compound  system  method  remark  ΔEB(Ga 2p3/2) with Ga bonded to 3 C in gas-phase GaMe3 as zero [eV]
bare amorphous InGaZnO4  Ga atom (bonded to 3 C, and to O of the surface) of intact adsorbed GaMe3, coverage 0.86 per nm²  PBEsol ΔSCF on r²SCAN+rVV10 geometries  not checked against measurements; one small patch, and a learned potential made the glass; at best metastable, as a reacted form is lower  -0.99